DFT results

r2SCAN on HSE06 geometries predicts that a platinum interstitial in beta-Si3N4 (charge -1, spin 1/2, about C3h symmetry, nucleus: N with 3 Si at 1.73 to 1.74 Å, 5.42 Å from the atom with the most spin, mean of 6 alike) (remark: this charge is never the stable one; in a test radical the isotropic part was over 25% off the all-electron value) has an isotropic hyperfine parameter A_iso of ¹⁴N of 1.04 MHz and a dipolar hyperfine coupling T of ¹⁴N (A∥ = A_iso + 2T) of 0.13 MHz.
HSE predicts that a complex of a gallium monovacancy and a fluorine-for-nitrogen substitution in hexagonal GaN (charge +1, spin 1, about Cs symmetry, nucleus: N with 3 Ga at 1.87 to 1.88 Å, 3.41 Å from the atom with the most spin) (remark: the ground state is unsure) has an isotropic hyperfine parameter A_iso of ¹⁴N of 9.72 MHz, a dipolar hyperfine coupling T of ¹⁴N (A∥ = A_iso + 2T) of 3.23 MHz, a ¹⁴N quadrupole coupling constant e²qQ/h of -1.01 MHz, a η of 0.08, a Voronoi spin population of the atom of 0.133 electrons and an atomic s spin population ρs (PAW sphere) of 0.008 electrons.